At the r2SCAN meta-GGA level, CsCl-type ScRh shows a scattering efficiency of the strongest Raman line of 0 ×10⁻⁹ per cm per sr and a summed Raman efficiency ΣS_i (all peaks) of 0 ×10⁻⁹ per cm per sr.
At the r²SCAN+U level, manganoblödite (Na₂Mn(SO₄)₂·4H₂O) shows a Na root mean square displacement (1D RMSD) at 0 K of 0.070 Å, a Mn root mean square displacement (1D RMSD) at 0 K of 0.049 Å, a H root mean square displacement (1D RMSD) at 0 K of 0.138 Å, a S root mean square displacement (1D RMSD) at 0 K of 0.047 Å and an O root mean square displacement (1D RMSD) at 0 K of 0.069 Å.
At the r2SCAN meta-GGA level, half-Heusler NbCoSn (temp. 300 K) shows a phonon frequency at 50% of cumulative κ_lat (grain size 100 nm) of 115 cm⁻¹ and a phonon frequency at 90% of cumulative κ_lat (grain size 100 nm) of 204 cm⁻¹.
According to r2SCAN meta-GGA, Cu2ZrIn (Fm-3m) has a ħω_p of 5.2 eV, an rms Fermi velocity √⟨v_F²⟩ of 0.73 ×10⁶ m/s, a ħω_ln of 13 meV, an Allen–Dynes root-mean-square phonon frequency ω_2 of 15 meV, an Eliashberg function moment 2∫ω α²F(ω) dω of 74 meV² and an energy below which phonons contribute 50% of the EPC constant λ of 12 meV.